Simulation summary

| crystal | symmetry | method | result |
|---|---|---|---|
| orthorhombic Ce3Pt2Sn3 | Cmcm | DFT (r2SCAN) | formation energy -1.02 eV per atom |
| Li2MgF4 | P4122 | r²SCAN+rVV10 | net magnetic moment 0.00 μB per atom |